H/4H-SiC(0001) (one H on every first-layer Si), reaction Si-H* + MoOCl4 → Si-MoOCl3* + HCl, 0.98 nm² supercell, gas pressure 10 Pa
functional: transition-state theory on HSE06-D3(BJ)//r2SCAN+rVV10
remark: r2SCAN+rVV10 missed its lab check on sticking probabilities; a lower path may exist; a spin crossing wasn't calculated; an electron probably moves on adsorption; on the hexagonally stacked one of this polytype's two terraces; with estimated vibrations
common logarithm of the forward reaction rate coefficient (per second, from the adsorbed state) at 250 °C: -13.1

clean TiN (100) facet, reaction [C2H3O2]* + Ru(EtCp)2 → EtCp* + [C2H3O2]Ru(EtCp)* (Ru(EtCp)2 = bis(ethylcyclopentadienyl)ruthenium) at a full inhibitor layer of acetic acid (bound by AcOH → C2H3O2* + ½ H2; 5.6 per nm²), 1.78 nm² supercell, gas pressure 10 Pa
functional: transition-state theory on rev-vdW-DF2//r2SCAN+rVV10
remark: not checked against measurements; from a constrained structure, not a true saddle; with estimated vibrations
common logarithm of the forward reaction rate coefficient (per second, from the adsorbed state) at 250 °C: -35.2

OH-terminated amorphous SiO2 (4.1 OH nm⁻²), reaction O-H* + HfCpCl3 → O-HfCl3* + CpH (HfCpCl3 = trichloro(cyclopentadienyl)hafnium) at a full inhibitor layer of acetic acid (bound by AcOH + OH* → C2H3O2* + H2O; 3.4 per nm²), less one molecule per cell,, 1.45 nm² supercell, gas pressure 10 Pa
functional: transition-state theory on optB88-vdW//r2SCAN+rVV10
remark: not checked against measurements; one patch of a glass that a learned potential made; the slab has a lower form; with estimated vibrations
common logarithm of the forward reaction rate coefficient (per second, from the adsorbed state) at 250 °C: -0.9

amorphous Al2O3 with 7.2 OH per nm², reaction ZnEt2 → ZnEt* + Et* (ZnEt2 = diethylzinc), 1.11 nm² cell, gas at 10 Pa
functional: transition-state theory on HSE06-D3(BJ)//r2SCAN+rVV10
remark: r2SCAN+rVV10 missed its lab check on sticking probabilities; a higher saddle may lie on the way; a lower path may exist; one patch of a glass that a learned potential made; other bonds change too; the slab has a lower form; with estimated vibrations
common logarithm of the forward reaction rate coefficient (per second, from the adsorbed state) at 250 °C: 0.8

bare W(110) surface, reaction Hf(NEtMe)4 → C12H31HfN4* + H* (by C-H scission; Hf(NEtMe)4 = tetrakis(ethylmethylamido)hafnium) at a full inhibitor layer of butylphosphonic acid (bound by BuPO3H2 → PC4H10O3* + ½ H2; 5.4 per nm²), less one molecule per cell,, 1.48 nm² supercell, gas pressure 10 Pa
functional: transition-state theory on optB88-vdW//r2SCAN+rVV10
remark: not checked against measurements; a higher saddle may lie on the way; an unconfirmed saddle; the reference layer relaxed to a lower form; with estimated vibrations
common logarithm of the forward reaction rate coefficient (per second, from the adsorbed state) at 250 °C: -15.2

OH-terminated amorphous HfO2 (6.7 OH nm⁻²), reaction O-[C3H9Si]* + Ru(EtCp)2 → O-Ru(EtCp)* + [C3H9Si]EtCp (Ru(EtCp)2 = bis(ethylcyclopentadienyl)ruthenium) at a full inhibitor layer of (dimethylamino)trimethylsilane (bound by SiMe3(NMe2) + H* → SiC3H9* + C2H7N; 2.5 per nm²), less one molecule per cell,, 1.19 nm² supercell, gas pressure 10 Pa
functional: transition-state theory on HSE06-D3(BJ)//r2SCAN+rVV10
remark: not checked against measurements; a higher saddle may lie on the way; an unconfirmed saddle; one patch of a glass that a learned potential made; with estimated vibrations
common logarithm of the forward reaction rate coefficient (per second, from the adsorbed state) at 250 °C: -33.4

a-Si3N4 with 4.3 NH2/nm² and 4.3 NH/nm², reaction N-H* + AlHMe2 → N-AlHMe* + CH4 (AlHMe2 = hydridodimethylaluminium), 1.16 nm² supercell, gas pressure 10 Pa
functional: transition-state theory on optB88-vdW//r2SCAN+rVV10
remark: r2SCAN+rVV10 missed its lab check on sticking probabilities; a higher saddle may lie on the way; its edge-sharing tetrahedra may be unusually reactive; one patch of a glass that a learned potential made; the slab has a lower form; with estimated vibrations
common logarithm of the forward reaction rate coefficient (per second, from the adsorbed state) at 250 °C: 2.4

bare Co(0001), reaction [C4H9S]* + Ru(EtCp)2 → EtCp* + [C4H9S]Ru(EtCp) (Ru(EtCp)2 = bis(ethylcyclopentadienyl)ruthenium) at a full inhibitor layer of butanethiol (bound by BuSH → C4H9S* + ½ H2; 6.1 per nm²), less one molecule per cell,, 1.47 nm² cell, gas at 10 Pa
functional: transition-state theory on optB88-vdW//r2SCAN+rVV10
remark: not checked against measurements; a structure isn't fully relaxed; an inhibitor lifts off the surface, over an unknown barrier; from a constrained structure, not a true saddle; with estimated vibrations
common logarithm of the forward reaction rate coefficient (per second, from the adsorbed state) at 250 °C: -21.2

hydroxylated monoclinic ZrO2(-111), with 4.5 bridging OH per nm², reaction O-H* + MoO2Cl2 → O-MoO2Cl* + HCl at a full inhibitor layer of (dimethylamino)trimethylsilane (bound by SiMe3(NMe2) + H* → SiC3H9* + C2H7N; 3.0 per nm²), less one molecule per cell,, 1.33 nm² cell, gas at 10 Pa
functional: transition-state theory on optB88-vdW//r2SCAN+rVV10
remark: not checked against measurements; from a constrained structure, not a true saddle; the products lie above the transition state; with estimated vibrations
common logarithm of the forward reaction rate coefficient (per second, from the adsorbed state) at 400 °C: 12.4
log10 of the reaction probability per impingement at T = 400 °C: 0.0

a-Si2N2O surface with 1.7 NH2 nm⁻², 3.4 OH nm⁻² and 3.4 NH nm⁻², reaction N-H* + GeH4 → N-GeH3* + H2, 1.18 nm² supercell, gas pressure 10 Pa
functional: transition-state theory on HSE06-D3(BJ)//r2SCAN+rVV10
remark: r2SCAN+rVV10 missed its lab check on sticking probabilities; its edge-sharing tetrahedra may be unusually reactive; one patch of a glass that a learned potential made; the slab has a lower form; with estimated vibrations
common logarithm of the forward reaction rate coefficient (per second, from the adsorbed state) at 250 °C: -6.2

model native oxide of Mo: a-MoO3, 4.1 OH nm⁻², reaction C3H9Si* + H2O → C3H10OSi + H* at a full inhibitor layer of (dimethylamino)trimethylsilane (bound by SiMe3(NMe2) + H* → SiC3H9* + C2H7N; 2.7 per nm²), 1.46 nm² supercell, gas pressure 10 Pa
functional: transition-state theory on optB88-vdW//r2SCAN+rVV10
remark: r2SCAN+rVV10 missed its lab check on layers' densities and losses; an approximate top, which may be no true saddle; one patch of a glass that a learned potential made; with estimated vibrations
common logarithm of the forward reaction rate coefficient (per second, from the adsorbed state) at 250 °C: 0.2

OH-terminated amorphous TiO2 (4.1 OH nm⁻²), reaction [C2H3O2]* + MoCl5 → Cl* + [C2H3O2]MoCl4* at a full inhibitor layer of acetic acid (bound by AcOH + OH* → C2H3O2* + H2O; 4.1 per nm²), less one molecule per cell,, 1.46 nm² supercell, gas pressure 10 Pa
functional: transition-state theory on rev-vdW-DF2//r2SCAN+rVV10
remark: not checked against measurements; an unconfirmed saddle; one patch of a glass that a learned potential made; other bonds change too; with estimated vibrations
common logarithm of the forward reaction rate coefficient (per second, from the adsorbed state) at 400 °C: 5.3

bare Cu(111) surface, reaction Hf(NMe2)4 → Hf(NMe2)3* + NMe2* (Hf(NMe2)4 = tetrakis(dimethylamido)hafnium) at a full inhibitor layer of diethyl sulfide (bound by Et2S → C4H9S* + ½ H2; 2.7 per nm²), 1.48 nm² supercell, gas pressure 10 Pa
functional: transition-state theory on rev-vdW-DF2//r2SCAN+rVV10
remark: not checked against measurements; from a constrained structure, not a true saddle; the inhibitors move aside, over an unknown barrier; with estimated vibrations
common logarithm of the forward reaction rate coefficient (per second, from the adsorbed state) at 250 °C: -4.3

bare Ru(0001) surface, reaction [C4H9S]* + MoO2Cl2 → Cl* + [C4H9S]MoO2Cl* at a full inhibitor layer of butanethiol (bound by BuSH → C4H9S* + ½ H2; 5.7 per nm²), 1.57 nm² supercell, gas pressure 10 Pa
functional: transition-state theory on rev-vdW-DF2//r2SCAN+rVV10
remark: not checked against measurements; from a constrained structure, not a true saddle; the top may be a constrained point on the way into the layer; with estimated vibrations
common logarithm of the forward reaction rate coefficient (per second, from the adsorbed state) at 400 °C: -9.2

bare Mo(110) surface, reaction Mo(CO)6 → Mo(CO)5* + CO* at a full inhibitor layer of ethanethiol (bound by EtSH → C2H5S* + ½ H2; 5.9 per nm²), less one molecule per cell,, 1.54 nm² supercell, gas pressure 10 Pa
functional: transition-state theory on rev-vdW-DF2//r2SCAN+rVV10
remark: not checked against measurements; from a constrained structure, not a true saddle; the inhibitors move aside, over an unknown barrier; the top may be a constrained point on the way into the layer; with estimated vibrations
common logarithm of the forward reaction rate coefficient (per second, from the adsorbed state) at 250 °C: -1.6

AlN(0001), with NH2 on three in four of the top Al atoms and NH3 on the rest, carrying the product of Mo(CO)6 → Mo(CO)5* + CO, reaction Mo(CO)5* + H2 → Mo(CO)4(H2)* + CO, 1.00 nm² supercell, gas pressure 10 Pa
functional: transition-state theory on rev-vdW-DF2//r2SCAN+rVV10
remark: not checked against measurements; a lower path may exist; the ligand could probably leave far faster unaided; the polar slab has an unscreened field; the saddle may be that of another motion
common logarithm of the forward reaction rate coefficient (per second, from the adsorbed state) at 250 °C: 0.5